DFT results

Formula, Space group, Case, Method, Result
Be2GeSiP4, I-4, "Sb substituting for P, 1 in 16", DFT-LDA, theoretical largest eigenvalue gap in the neighborhood of the Fermi level 0.594 eV; theoretical highest occupied to lowest unoccupied eigenvalue gap 0.594 eV
(101)-oriented YSc₂Pd₃ surface, P4/mmm, slab thickness = 9.4 Å, vdW-DF3-opt2, workfunction 3.67 eV